r2SCAN+U, with Eu²⁺ and U = 5 eV predicts that EuCdSbH (space group P4/nmm, #129) (U: 5, valence: 2) has a top of the occupied 4f states (r2SCAN+U) of -1.8 eV and an energy position of the first unoccupied 4f state from r²SCAN+U of 8.7 eV. r2SCAN+U, with Yb²⁺ and U = 5 eV predicts that Li5Yb2BiSb2 (space group I4mm, #107) (U: 5, valence: 2) has a top of the occupied 4f states (r2SCAN+U) of -1.0 eV. r2SCAN+U, with Yb²⁺ and U = 5 eV predicts that Yb2(BO3)F (space group Amm2, #38) (U: 5, valence: 2) has a top of the occupied 4f states (r2SCAN+U) of 2.8 eV. r2SCAN+U, with Yb²⁺ and U = 5 eV predicts that YbBi2Te4 (space group R-3m, #166) (U: 5, valence: 2) has a top of the occupied 4f states (r2SCAN+U) of -0.3 eV. r2SCAN+U, with Eu³⁺ and U = 5 eV predicts that Eu2HBO5 (space group P1, #1) (U: 5, valence: 3) has a top of the occupied 4f states (r2SCAN+U) of -3.4 eV and an energy position of the first unoccupied 4f state from r²SCAN+U of 2.4 eV. r2SCAN+U, with Yb³⁺ and U = 5 eV predicts that Sr2YbNbO6 (space group P21/c) (U: 5, valence: 3) has a top of the occupied 4f states (r2SCAN+U) of -2.2 eV and an energy position of the first unoccupied 4f state from r²SCAN+U of 3.6 eV. r2SCAN+U, with Gd³⁺ and U = 5 eV gives orthorhombic GdScO3 (U: 5, valence: 3) a top of the occupied 4f states (r2SCAN+U) of -4.9 eV and an energy position of the first unoccupied 4f state from r²SCAN+U of 7.0 eV.